Computed values

crystal & symmetry & system & expt. & theory & remark & result \\
\hline
GeSb2Te4 & - & sheet, on the lattice of SnSb2Te4 & - & HSE06 hybrid DFT & - & electron affinity 4.24 eV \\
Al$_2$Ga$_3$N$_3$As$_2$ & R3m & - & - & r2SCAN meta-GGA & doubtful: it includes the strain energy of another functional's geometry & E$_{form}$ -0.41 eV atom⁻¹ \\
BiAgLaSb & P4/nmm & - & - & r²SCAN+SOC & - & E$_{form}$ -0.79 eV atom⁻¹ \\
Mn$_7$TlO$_{12}$ & Im$\bar{3}$ & - & - & PBE+U & - & total magnetic moment per atom 1.33 μB per atom \\
alpha-cristobalite-like CO$_2$ & P4$_1$2$_1$2 & - & CO2 (solid, Pa-3): density 1.627 g/cm³ (143 K) & DFT (PBEsol) & - & cell length a 4.029 Å; unit cell dimension c 5.596 Å; ρ$_{calc}$ 3.219 g/cc; average nearest-neighbor distance 1.374 Å; shortest C nearest-neighbor distance 1.374 Å \\
B2 OsHf & - & biaxially strained by -2% in the (111) plane & - & DFT (PBE) & - & lowest zone-centre optic mode frequency (negative when imaginary) 146.7 cm^-1 \\
Sn$_2$SbBr & Amm2 & under 1.5 GPa & - & rVV10 & - & cell length a 4.330 Å; b 4.462 Å; unit cell dimension c 12.35 Å; ρ$_{calc}$ 6.113 g/cc; average nearest-neighbor distance 3.037 Å; mean first-shell distance at the Sb site 2.933 Å \\
MoS$_2$ & - & ultrathin sheet & - & GFN1-xTB (tight binding) & - & electron effective mass 0.53 m0 \\